| Compound | Space group | Theory | Calculated VBM–CBM gap [eV] |
|---|---|---|---|
| K4Ba2Bi2O (potassium barium bismuth oxide) | I4/mmm | HSE06 | 1.23 |